CsK4H5 (C2/m) by DFT-LDA => m_e* 0.54 m0
ordered In₀.₅Ga₀.₅As₀.₇₅Sb₀.₂₅ (P3m1, trigonal), at 0.5 GPa by GFN1-xTB (tight binding) (remark: without LO-TO splitting) => highest Γ-point phonon frequency 251 cm⁻¹
Y₃AlGeO₈ (Cm, monoclinic) by hybrid DFT (HSE06) => calculated lowest direct bandgap 4.561 eV
cadmium cyanamide (CdCN₂) (R3̄m, rhombohedral) by DFT (r2SCAN) => static relative permittivity 11
LuLi₅F₈ (I4̄m2, tetragonal) by rMS-RPBEl => calculated lowest direct bandgap 8.048 eV
Sr₂Zn₃NiSi₄N₂ (C222, orthorhombic) by DFT (r2SCAN) => E_form -0.6 eV atom⁻¹
CsYIn2Br6 (R3) by MS1 => mean atomic volume 43 A^3/atom
CaMo₂O₄ (I4₁/amd, tetragonal), +3.6% strain applied along the [100] axis by DFT (r2SCAN) => total magnetic moment per atom 0.0 Bohr magnetons per atom
ScIn₂BN₄ (C2/m, monoclinic) by DFT (PBEsol) => m_e* 0.14 m0
ordered Sn₀.₂₅Ge₀.₇₅ (Imm2, orthorhombic) by GFN1-xTB (tight binding) => Γ-point frequency of the computational cell's topmost phonon branch 237.9 cm⁻¹
Sc₂CuZn₃ (R3̄m, rhombohedral) by PET-OMat-S (machine-learned potential) => Voigt–Reuss–Hill shear modulus 42.30 GPa, E_VRH 108.7 GPa, elastic stiffness constant C11 139.7 GPa, elastic stiffness constant C12 59.65 GPa, elastic stiffness constant C13 50.40 GPa, elastic stiffness constant C33 155.6 GPa
Ti₄GaB₂S (P6̄m2, hexagonal) by AM05 => E_form -0.8 eV atom⁻¹
Sc₃Pd₂Zn (P4/mmm, tetragonal) by vdW-DF3-opt1 (remark: doubtful: the average over energy may be far from the value at the Fermi level itself, and can even change the other way) => density of states within about 0.2 eV of the Fermi energy 0.651 states/eV per atom
TiNi₄Ga (Cmmm, orthorhombic) by DFT (PBEsol) => mean atomic volume 12 A^3/atom
CaMgC₄ (Cmmm, orthorhombic) by DFT (PBEsol) => mean atomic volume 15 A^3/atom
ordered LaIn₀.₇₅Ga₀.₂₅ (R3̄m, rhombohedral) by HSEsol+SOC => calculated energy gap 0.0 eV
ordered Ba₀.₅Sr₀.₅IrGe₃ (Amm2, orthorhombic) by MACE-MPA-0 (machine-learned potential) => lowest q = 0 optical phonon frequency ν_opt (minus sign if imaginary) 76.03 cm⁻¹
Pd₅SnSi (P4/mmm, tetragonal) by DFT (PBEsol) => electron-phonon resistivity at 300 K 12 micro-ohm cm
In₄Ga₂P₃Sb₃ (Pmm2, orthorhombic) by DFT (PBEsol) (remark: without LO-TO splitting) => highest Γ-point phonon frequency 307 cm⁻¹
Cd₄SnSb (P4/mmm, tetragonal) by vdW-DF2 => mean atomic volume 33 A^3/atom
Ti₃MoRu₂ (Cmmm, orthorhombic) by PET-OMAD-S (machine-learned potential) => mean atomic volume 14 A^3/atom
BAl₃PSb₃ (R3m, rhombohedral) by PET-MAD-S 1.6 (machine-learned potential) (remark: without LO-TO splitting) => highest Γ-point phonon frequency 581 cm⁻¹
CaGeTe₂ (R3̄m, rhombohedral), at 4 GPa by DFT (r2SCAN) => static relative permittivity 41
ordered VSe₀.₇₅S₁.₂₅ (Cm, monoclinic) by rVV10 => density 4.408 g/cm3, ⟨d_NN⟩ 2.401 angstrom, a-axis length 11.45 angstrom, unit-cell edge length b 6.597 angstrom, c lattice constant 5.994 angstrom, cell angle beta (conventional cell) 90.76 °